DFT results

## gaseous TeOF4, name: tetrafluorooxotellurium
ωB97X-D3(BJ) results
largest F-Te-O angle: 124 degrees